First-principles data

MgCdO2 [Fd-3m] (gap: HSE06, wavelength: 589, thickness: 500) was studied in r²SCAN with independent particles and HSE06's gap, at 589 nm, where its index of refraction at λ = 589 nm (if hν is below the direct bandgap) equals 2.03 and its birefringence Δn at 589 nm for a photon energy below the direct gap equals 0.000. Within r2SCAN, ZrSe2 [P-3m1] (NSP calculation) is found to have a ρ_calc of 5.36 g/cm³ and a cohesive energy of 5.05 eV per atom. As measured, ZrSe2 (hexagonal, P-3m1) has a density of 5.48 g/cm³. LiInGeTe4 [I-4] was studied in an optimally tuned hybrid with spin-orbit coupling, where its calculated VBM–CBM gap equals 1.7 eV. ZrIrSb [F-43m] was studied in PET-OMAD, where its temperature derivative of pressure at constant volume and 300 K from a machine-learned interatomic potential equals 3.23 MPa/K.